Simulation summary

Crystal & Symmetry & Case & Method & Remark & Result & observed \\
\hline
Pb$_5$STe$_4$ & C2/m, No. 12 & - & DFT (PBEsol) & - & hole eff. mass (directional harmonic avg.) 0.106 m0 & - \\
Al$_2$PAs & R3m, No. 160 & - & RPBE & - & hole eff. mass (directional harmonic avg.) 0.297 m0 & - \\
Cd$_4$SeTe$_3$ & P-4m2, No. 115 & - & DFT (PBE) & - & hole eff. mass (directional harmonic avg.) 0.132 m0; Voigt–Reuss–Hill shear modulus 13.35 GPa; Young's modulus (Voigt–Reuss–Hill average) 35.74 GPa; C11 58.66 GPa; C12 21.24 GPa & - \\
MgZn$_3$SSe$_3$ & Pm, No. 6 & +2% biaxial (001) strain at constant perpendicular cell length & DFT-LDA & - & hole eff. mass (directional harmonic avg.) 0.293 m0; strain energy E$_s$ 7.275 meV atom⁻¹; mean in-plane stress (negative in compression) 2.729 GPa & - \\
Cs2AgSbCl6 double perovskite & Fm-3m & +2% biaxial strain in the (110) plane & r2SCAN meta-GGA & - & hole eff. mass (directional harmonic avg.) 0.409 m0; strain energy E$_s$ 2.816 meV atom⁻¹; mean in-plane stress (negative in compression) 0.800 GPa & - \\
HfTiO$_4$ & P-3m1, No. 164 & in the HfSiO$_4$ lattice & r2SCAN meta-GGA & - & hole eff. mass (directional harmonic avg.) 1.375 m0 & - \\
TiO2 & P42/nmc & - & LDA+U & doubtful & hole eff. mass (directional harmonic avg.) 1.527 m0 & TiO2 (anatase, I41/amd): hole mass 0.8 m_e \\
orthorhombic perovskite CsCaI$_3$ & - & - & DFT (PBEsol) & - & hole eff. mass (directional harmonic avg.) 0.836 m0 & - \\
BaZnOSe & Pm, No. 6 & +1.5% (001) biaxial strain & DFT (PBE) & - & hole eff. mass (directional harmonic avg.) 0.670 m0; strain energy E$_s$ 1.903 meV atom⁻¹; mean in-plane stress (negative in compression) 0.854 GPa & - \\
MgAl$_2$TiO$_6$ & P4/mmm, No. 123 & - & DFT (PBEsol) & - & hole eff. mass (directional harmonic avg.) 0.685 m0 & - \\
GaAlN2 & P3m1 & +3% biaxial strain in the (0001) plane & vdW-DF2 & - & hole eff. mass (directional harmonic avg.) 0.591 m0 & - \\
In$_2$SeS & P-6m2, No. 187 & - & DFT-LDA & - & hole eff. mass (directional harmonic avg.) 0.149 m0; Voigt–Reuss–Hill shear modulus 16.11 GPa; Young's modulus (Voigt–Reuss–Hill average) 41.31 GPa; C11 76.57 GPa; C12 25.84 GPa & - \\